[MACE-MPA-0 (machine-learned potential)] tetragonal CdSb2 (space group I4122, tetragonal), -1.5% (110) biaxial strain: volume = 33.0 Å3/atom
[r²SCAN] Cs2PtF4Cl2 (space group I4/mmm), +2% uniaxial strain along [001], other dimensions held: static dielectric constant κ = 6.2
[r²SCAN] trigonal RaPbSO6 (space group P312, trigonal): calculated minimum direct band gap = 1.877 eV
[HSE06] tetragonal W2RuNi (space group P4/mmm, tetragonal): min. optical phonon freq. at Γ (imag. as negative) = 112.7 1/cm